- β-Si3N4(0001) slab capped with 6.0 NH2/nm² and 6.0 NH/nm², etch step (*N)GeF3 + HF(g) → *NH + GeF4(g) (HF breaking the last Ge-N back bond; once the site has reacted with 2 HF; Ge in place of the reacting Si atom; the site also has a dative bond to *NH; the site also has a dative bond to *NH2), 1.50 nm² supercell: r2SCAN+rVV10 (remark: not checked against measurements; other bonds change too; the by-product is still bonded; the reference surface relaxed to a lower form) reaction energy from separated reactants to adsorbed products -0.96 eV, desorption energy E_des of the volatile product 1.64 eV
- fluorinated (-111) facet of m-HfO2 carrying 18.3 F per square nanometre, reaction Hf(hfac)4* → Hf vacancy + Hf(hfac)4(g) at a top Hf atom (originally bonded to 6 F; already out on the surface, 6.3 Å from its lattice site), on a reconstructed surface, cell area 1.31 nm²: rev-vdW-DF2//r2SCAN+rVV10 (remark: not checked against measurements; crowded by its periodic images; the surface has many rebuilt forms, and lower ones may exist; the surface is metastable, as it has a lower form) E_des of the etch product 1.68 eV